Compound  Case  Method  Remark  Hf 4f7/2 BE (vs. E_vac of the adsorbate-free surface, one-point calibration to experiment) [eV]
fluorinated (001) surface of monoclinic HfO₂ with a bridging F coverage of 7.6 nm⁻²  surface Hf atom (bonded to 4 O and 2 F, and to S of the adsorbate; 1.0 Å below the adsorbate-free surface's top heavy atom) beside intact adsorbed EtSH, adsorbed at a surface density of 0.95 × 10¹⁴ per cm²  HSE06 ΔSCF on r²SCAN+rVV10 geometries  its lab check passed, but had no case like this; one of several forms of this termination; the surface is metastable, as it has a lower form; its calibration, in a metal, may not carry over; less sure for a transition metal in a compound  22.57